| compound | theory | remark | result |
|---|---|---|---|
| interface between Cu(111) and LaAlO3(11−20) | r²SCAN+rVV10 | this method failed a lab check: a work of adhesion's change between two substrates | ideal work of separation (W_sep) 1.10 J m⁻²; effective work of adhesion min(W_sep, 2γ_metal) 1.10 J m⁻²; θ_c 114 degrees |
| orthorhombic TiB(001) deposited on hexagonal HfB2(10-11) | r²SCAN+rVV10 | - | separation work 3.80 J m⁻²; shortest film–substrate distance 1.81 angstrom; contact potential across the interface -0.66 eV |
| interface between Ag(111) and CaSnO3(001) | r²SCAN+rVV10 | this method failed a lab check: a work of adhesion's change between two substrates | ideal work of separation (W_sep) 1.00 J m⁻²; effective work of adhesion min(W_sep, 2γ_metal) 1.00 J m⁻²; θ_c 101 degrees |
| orthorhombic WP2(111) deposited on hexagonal SrAg5(10-10) | r²SCAN+rVV10 | - | separation work 1.90 J m⁻²; shortest film–substrate distance 2.41 angstrom; contact potential across the interface 1.52 eV |